Calculated properties

crystal	symmetry	theory	result
InZnNi2	No. 225	r²SCAN	density 9.23 g/cm3; ΔE vs. competing phases 84 meV atom⁻¹; cohesive energy per atom 3.43 eV atom⁻¹; density of states at the Fermi energy 0.51 per eV per atom
Sc4PdLi2Si8O24	No. 2	r²SCAN	density 3.24 g/cm3; ΔE vs. competing phases 56 meV atom⁻¹; cohesive energy per atom 6.34 eV atom⁻¹
GaZn3Mg6	No. 186	revTPSS	density 3.58 g/cm3; density of states at the Fermi energy 0.30 per eV per atom
BiIn	No. 187	r2SCAN+rVV10	density 9.05 g/cm3; ΔE vs. competing phases 86 meV atom⁻¹; cohesive energy per atom 2.55 eV atom⁻¹; density of states at the Fermi energy 0.45 per eV per atom